DFT results

1. As2Ca6Ga2Se5 (#166), start: r²SCAN: GW (G0W0@r²SCAN) theoretical electronic band gap 1.32 eV
2. Zr3Ni (I-42m): r2SCAN elastic shear modulus 17 GPa, modulus of elasticity 50 GPa
3. K2HfMo3Se6S2 (P-6m2): r²SCAN+rVV10 magnetic moment 0.00 μB per atom
4. AlAs2Cs2Li (#72): HSE06 theoretical electronic band gap 2.13 eV
5. ClGaS (#160): r²SCAN+rVV10 E_exfol 16.0 meV/Å^2
6. γ-Bi2MoO6: r2SCAN elastic shear modulus 46 GPa, modulus of elasticity 103 GPa
7. CsF3Sn (#160): HSE06 theoretical electronic band gap 4.26 eV
8. Ca2Mg2ThGe3O12 (Ibca): r2SCAN ΔH_f -2.70 eV per atom
9. S5Te4 (#5): HSE06 with spin-orbit coupling theoretical electronic band gap 1.41 eV
10. BaF6Sn (#148): r2SCAN elastic shear modulus 26 GPa, modulus of elasticity 66 GPa
11. CaS2Sc2Si (#63): r2SCAN elastic shear modulus 59 GPa, modulus of elasticity 143 GPa
12. NiTe (#129), (0 0 1) surface plane, without spin polarization: PBEsol vacuum work function 4.55 eV